HfTe5(010) surface [Cmcm] / r²SCAN+rVV10 / specific surface energy 0.14 J/m2